Computed values

Within HSE, hexagonal Fr6O2IBr (P-6m2) (remark: doubtful: it includes the strain energy of another functional's geometry) is found to have a mixing enthalpy with respect to P63/mmc Fr3OI and P63/mmc Fr3OBr of 2.143 meV atom⁻¹.